RPBE run on Cu3As (I-43d), (110) surface (remark: on (110), with the saddle 0.20 eV below the gas) finished: RPBE energy barrier for dissociative chemisorption of O2(g) = 0.00 eV
RPBE run on Pd3S (Cmcm), (112) surface (remark: on (112), next to Pd) finished: RPBE energy barrier for dissociative chemisorption of O2(g) = 0.34 eV, dissociation barrier of adsorbed O2 (RPBE) = 0.90 eV, O2 dissociation TS energy (RPBE) = 0.34 eV, RPBE dissociative adsorption energy of O2 (adjacent fragments) = -0.91 eV
RPBE run on K2Ag2PdTe3 (P4/nmm), (001) surface (remark: on (001), next to K and Te) finished: RPBE energy barrier for dissociative chemisorption of O2(g) = 0.48 eV, dissociation barrier of adsorbed O2 (RPBE) = 0.94 eV, O2 dissociation TS energy (RPBE) = 0.48 eV, RPBE dissociative adsorption energy of O2 (adjacent fragments) = -1.15 eV